Simulation summary

Formula & System & Theory & Remark & Result \\
\hline
OH-terminated amorphous SiO2 (4.1 OH nm⁻²) & reaction O-H* + MoO2Cl2 → O-MoO2Cl* + HCl at a full inhibitor layer of 1,3-diisopropylimidazol-2-ylidene (bound by IiPr + H* → C9H17N2*; 0.7 per nm²), 1.45 nm² surface unit cell, gas-phase pressure of 10 Pa & transition-state theory on r2SCAN+rVV10 & not checked against measurements; from a constrained structure, not a true saddle; one patch of a glass that a learned potential made; the slab has a lower form; with estimated vibrations & Arrhenius parameter Ea for the rate constant from the adsorbed state at 400 °C 0.94 eV; log10 of the prefactor of the reaction from the adsorbed state in s⁻¹ at 400 °C 13.2; log10[k(400 °C)/s⁻¹] for the adsorbed precursor state reacting 6.2; lg of the reactive collision probability at the surface at 400 °C -0.3 \\
amorphous Si3N4 with 4.3 NH2 and 4.3 NH per nm² & reaction N-H* + Ru(EtCp)2 → N-Ru(EtCp)* + EtCpH (Ru(EtCp)2 = bis(ethylcyclopentadienyl)ruthenium) at a full inhibitor layer of acetic acid (bound by AcOH + NH2* → C2H3O2* + NH3; 4.3 per nm²), 1.16 nm² cell, gas at 10 Pa & transition-state theory on rev-vdW-DF2//r2SCAN+rVV10 & not checked against measurements; a spectator ligand has slipped on or left its metal; its edge-sharing tetrahedra may be unusually reactive; one patch of a glass that a learned potential made; the slab has a lower form; with estimated vibrations & Arrhenius parameter Ea for the rate constant from the adsorbed state at 250 °C 2.83 eV; log10[k(250 °C)/s⁻¹] for the adsorbed precursor state reacting -14.3; log10 of the backward rate constant (s⁻¹) at 250 °C 7.3; lg of the reactive collision probability at the surface at 250 °C -27.1 \\
Ru(0001) (clean surface) & reaction NH3 → NH2* + H*, 1.01 nm² surface unit cell, gas-phase pressure of 10 Pa & transition-state theory on rev-vdW-DF2//r2SCAN+rVV10 & this method missed its lab check on sticking probabilities & Arrhenius parameter Ea for the rate constant from the adsorbed state at 250 °C 1.03 eV; log10[k(250 °C)/s⁻¹] for the adsorbed precursor state reacting 2.3; log10 of the backward rate constant (s⁻¹) at 250 °C 0.5; lg of the reactive collision probability at the surface at 250 °C -3.1 \\
amorphous HfO2 with 6.7 OH per nm² & reaction OH* + PhPO3H2 → C6H6O3P* + H2O (with further changes of bonds; PhPO3H2 = phenylphosphonic acid), 1.19 nm² cell, gas at 10 Pa & transition-state theory on rev-vdW-DF2//r2SCAN+rVV10 & this method missed its lab check on sticking probabilities; one patch of a glass that a learned potential made; with estimated vibrations & Arrhenius parameter Ea for the rate constant from the adsorbed state at 250 °C 0.10 eV; log10[k(250 °C)/s⁻¹] for the adsorbed precursor state reacting 11.4; lg of the reactive collision probability at the surface at 250 °C 0.0 \\
OH-terminated amorphous Al2O3 (7.2 OH nm⁻²) & reaction O-H* + MoCl5 → O-MoCl4* + HCl at a full inhibitor layer of 1,2,4-triazole (bound by triazole + OH* → C2H2N3* + H2O; 2.7 per nm²), less one molecule per cell,, 1.11 nm² surface unit cell, gas-phase pressure of 10 Pa & transition-state theory on r2SCAN+rVV10 & not checked against measurements; one patch of a glass that a learned potential made; the slab has a lower form; with estimated vibrations & Arrhenius parameter Ea for the rate constant from the adsorbed state at 400 °C 0.55 eV; log10 of the prefactor of the reaction from the adsorbed state in s⁻¹ at 400 °C 13.2; log10[k(400 °C)/s⁻¹] for the adsorbed precursor state reacting 9.1; log10 of the backward rate constant (s⁻¹) at 400 °C 7.6; lg of the reactive collision probability at the surface at 400 °C 0.0 \\